| crystal | symmetry | functional | result | measured |
|---|---|---|---|---|
| monoclinic BaCO3 | P21/m | r²SCAN | mass per unit volume 4.18 g cm⁻³; signed distance to the hull of all other phases (positive above) 15 meV per atom; cohesive energy E_c 6.07 eV per atom | BaCO3 (γ (orthorhombic), Pnma): density = 4.28 g/cm³ |
| β-Li2TiO3 | C2/c | r²SCAN | mass per unit volume 3.46 g cm⁻³; signed distance to the hull of all other phases (positive above) -56 meV per atom; cohesive energy E_c 5.60 eV per atom | density = 3.42 g/cm³ |
| Mg₄Se₃ | P-43m, cubic | r²SCAN | mass per unit volume 2.97 g cm⁻³; signed distance to the hull of all other phases (positive above) 226 meV per atom; cohesive energy E_c 3.10 eV per atom | - |
| Rh₂ScSi₂ | I4/mmm, tetragonal | r²SCAN | mass per unit volume 6.62 g cm⁻³; cohesive energy E_c 5.94 eV per atom; D(E_F) 0.41 per eV per atom | - |
| B₂NbO₈Ta | I-4m2, tetragonal | r²SCAN | mass per unit volume 6.61 g cm⁻³; signed distance to the hull of all other phases (positive above) 0 meV per atom; cohesive energy E_c 6.99 eV per atom | - |
| La₂Rb₂Te₅Zn | Cmcm, orthorhombic | r2SCAN+rVV10 | mass per unit volume 4.93 g cm⁻³; signed distance to the hull of all other phases (positive above) 22 meV per atom; cohesive energy E_c 3.91 eV per atom | - |
| CaO₆PbTi₂ | P4mm, tetragonal | r²SCAN | mass per unit volume 5.92 g cm⁻³; signed distance to the hull of all other phases (positive above) 33 meV per atom; cohesive energy E_c 6.09 eV per atom | - |
| CaFeO₆Tc₂ | P4₂/nmc, tetragonal | r2SCAN+U | mass per unit volume 5.81 g cm⁻³; signed distance to the hull of all other phases (positive above) 4 meV per atom | - |
| GaGdO₆Te | P-31c, trigonal | GGA-PBE | mass per unit volume 6.42 g cm⁻³; signed distance to the hull of all other phases (positive above) -32 meV per atom; cohesive energy E_c 5.03 eV per atom | - |
| Co₂FeS₄Ti | Cm, monoclinic | r²SCAN | mass per unit volume 3.71 g cm⁻³; cohesive energy E_c 4.57 eV per atom | - |
| Be₄C₄MoTi | P6₃/mmc, hexagonal | r²SCAN | mass per unit volume 4.68 g cm⁻³; cohesive energy E_c 5.99 eV per atom; D(E_F) 0.08 per eV per atom | - |
| Ti5VGa2 | P-4m2 | GGA-PBEsol | mass per unit volume 5.86 g cm⁻³; D(E_F) 1.52 per eV per atom | - |